Computed values

reaction Ni(CH3CH(CH3)NC(CH2)NCH(CH3)CH3)(iPr-amd)* → Ni(iPr-amd)* + CH3CH(CH3)NC(CH2)NCH(CH3)CH3* on Ni/Si-terminated NiSi(111), iPr-amd: N,N'-diisopropylacetamidinate / optB88-vdW//rev-vdW-DF2 (remark: this method puts whole depositions too far uphill) / reaction energy (each species adsorbed separately): -1.24 eV